Simulation summary

rhombohedral Ti7N6 (space group R-3), spin-orbit: if heavy by isotropic Eliashberg theory in r2SCAN -> superconducting transition temperature from isotropic Eliashberg theory 0.8 K
orthorhombic B2O3 (space group Imm2) by DFT-r2SCAN -> ε∞ (r2SCAN) 2.92
cubic ordered BaHf0.375Zr0.625O3 (space group Pm-3m) by DFT-r2SCAN -> net spin moment 0.00 Bohr magnetons per atom
rhombohedral Ca2Ge3O8 (space group R-3m) by DFT-r2SCAN -> net spin moment 0.00 Bohr magnetons per atom
hexagonal K3BaSi8 (space group P6/mmm) by DFT-r2SCAN -> net spin moment 0.00 Bohr magnetons per atom
orthorhombic CsSnSb (space group Pnma), (100) face by DFT-r2SCAN -> surface energy γ 0.14 J/m^2
monoclinic La4In2O9 (space group P21/c) by DFT-r2SCAN -> bulk modulus 103 GPa
orthorhombic CdAs2 (space group Pna21), temperature: 300, mass of: Cd, mass: 200.6 by Boltzmann equation in PET-MAD, on a structure that the potential relaxed and DFT didn't, with Cd's mass set to 200.6 -> κC/(κP + κC) at T = 300 K (MLIP-based phonon BTE, mass substitution on one element) 1.43 %, proportion of heat-carrying phonon scattering due to 4-phonon interactions at 300 K (Peierls-Boltzmann equation, machine-learning force field, one element assigned a different mass) 13.2 %, mean free path above which phonons carry half of the heat at 300 K (Boltzmann transport equation, machine-learned potential, altered mass for one element) 153.7 nm, κ_lat(300 K) along the a axis from the BTE with MLIP force constants and mass substitution on one element 3.06 W/(m K), lattice thermal conductivity along the b axis at 300 K from the Boltzmann transport equation using a machine-learning potential with the atomic mass of one element changed 2.82 W/(m K), κ_lat,c (300 K, BTE, ML potential, mass substitution on one element) 3.42 W/(m K)
cubic Sc3SiCl3 (space group I4132) by DFT-r2SCAN -> theoretical energy band gap 0.00 eV
Li3Nb4Ru3RhSi4 (space group P-43m), temperature: 300 by Boltzmann equation in PET-MAD, on a structure that the potential relaxed and DFT didn't -> off-diagonal fraction κOD/κL at 300 K (phonon Boltzmann transport, MLFF) 2.59 %, fraction of the scattering of heat-carrying phonons arising from four-phonon (4ph) processes at 300 K in a Boltzmann transport calculation with a machine learning interatomic potential (MLIP) 2.7 %, mean free path above which phonons carry half of the heat at 300 K (Boltzmann transport, machine-learned potential) 79.0 nm, aa component of the lattice thermal conductivity tensor at 300 K (phonon Boltzmann equation, ML interatomic potential) 12.65 W/(m K), b-axis lattice thermal conductivity at 300 K (machine-learned interatomic potential, phonon BTE) 12.65 W/(m K), lattice thermal conductivity κL in the c direction at 300 K from the phonon BTE with a machine learning interatomic potential 12.65 W/(m K)
tetragonal V2Mn5Co2Ga3 (space group I4mm) by DFT-r2SCAN -> ρ 7.47 g/cm3, decomposition energy (negative if stable) 12 meV per atom, crystal binding energy relative to isolated atoms 3.91 eV per atom, density of states at the Fermi level 0.38 per eV per atom
Be2B2O5 (space group C2) by DFT-HSE06 -> theoretical smallest valence-to-conduction band separation at the same k-point 8.50 eV